Calculated properties

We ran HSE06 on neutral Ca on the Pt site (Ca(Pt)) (next to 6 Ca and 3 Ge) in PtCaGe (P31m) (27-site supercell, all Δμ = 0 relative to the elemental phases) (remark: doubtful: it includes the strain energy of another functional's geometry) and found that its ΔE_f is 3.37 eV. We ran SevenNet-l3i5+D3(BJ) (machine-learned potential) on a neutral missing S atom (v(S)) (site 3 of 8) in ordered Cd₀.₇₅Zn₀.₂₅S (Pm) (32-site supercell, all Δμ = 0 relative to the elemental phases) and found that its ΔE_f is 3.11 eV. We ran r2SCAN+D3(BJ)-ATM on a neutral Se vacancy (site 3 of 4) in Ga3AlSe4 (P63mc) (48-atom cell, from the pure elements) (remark: doubtful: it includes the strain energy of another functional's geometry) and found that its ΔE_f is 3.24 eV. We ran PBEsol on neutral Mo on the Se site (Mo(Se)) (site 2 of 2) in ordered W₀.₇₅Mo₀.₂₅SSe₀.₅Te₀.₅ (P3m1) (36-site supercell, all Δμ = 0 relative to the elemental phases) (remark: doubtful: it includes the strain energy of another functional's geometry) and found that its ΔE_f is 4.96 eV. When a neutral missing Ga atom (Va(Ga)) in GaRh₂V (P4/mmm) (32-site supercell, all Δμ = 0 relative to the elemental phases) is calculated with MACE-MPA-0 (machine-learned potential), the ΔE_f is 1.56 eV. When a neutral missing O atom (v(O)) (site 4 of 4) in NpNaCO₅ (Pmn2₁) (32-site supercell, all Δμ = 0 relative to the elemental phases) is calculated with PBEsol, the ΔE_f is 4.74 eV. When a neutral H interstitial (Hᵢ) in AlTa₅Si₂ (I4/mcm) (32-site supercell, all Δμ = 0 relative to the elemental phases) is calculated with AM05 (remark: doubtful: it includes the strain energy of another functional's geometry), the ΔE_f is -0.57 eV. When a neutral N interstitial in Ir2NiCu2Al3 (Cmm2) (32-atom cell, from the pure elements) is calculated with SevenNet-l3i5 (machine-learned potential), the ΔE_f is 1.20 eV. We ran r²SCAN on neutral Sc on the Hf site (Sc(Hf)) in Hf₂ScB₆ (P-31m) (27-site supercell, all Δμ = 0 relative to the elemental phases) and found that its ΔE_f is 0.68 eV. When neutral Ag on the Pd site (Ag(Pd)) in AgPd₂La₃ (R-3c) (24-site supercell, all Δμ = 0 relative to the elemental phases) is calculated with HSE06 (remark: doubtful: it includes the strain energy of another functional's geometry), the ΔE_f is 1.57 eV. We ran r²SCAN on a neutral Pb-on-Te antisite (site 2 of 3) in Pb7SeTe6 (I4/mmm) (28-atom cell, from the pure elements) (remark: doubtful) and found that its ΔE_f is 1.83 eV. When a neutral missing La atom (v(La)) in Al₂ZnLaSi (I4mm) (25-site supercell, all Δμ = 0 relative to the elemental phases) is calculated with PBEsol, the ΔE_f is 3.47 eV. When a neutral native Mg interstitial (Mgᵢ) in Cd₅MgS₂Te₄ (Cm) (24-site supercell, all Δμ = 0 relative to the elemental phases) is calculated with HSE06, the ΔE_f is 0.91 eV. We ran HSE06 on a neutral missing Ni atom (v(Ni)) (next to 6 Ga and 4 Ni) in Ga₇Ni₅Sc (C2) (26-site supercell, all Δμ = 0 relative to the elemental phases) (remark: doubtful: it includes the strain energy of another functional's geometry) and found that its ΔE_f is 1.56 eV. When a neutral missing As atom (v(As)) (next to 2 Ga and 2 In) in ordered In₀.₁₂₅Ga₀.₈₇₅As₀.₂₅Sb₀.₇₅ (P1) (32-site supercell, all Δμ = 0 relative to the elemental phases) is calculated with HSE06 (remark: doubtful: it includes the strain energy of another functional's geometry), the ΔE_f is 2.76 eV. We ran HSE06 on neutral Ge on the Se site (Ge(Se)) (next to 3 In and 1 Sn) in ordered Sn₀.₅Ge₀.₅In₂Se₄ (R3m) (28-site supercell, all Δμ = 0 relative to the elemental phases) (remark: doubtful: it includes the strain energy of another functional's geometry) and found that its ΔE_f is 0.96 eV.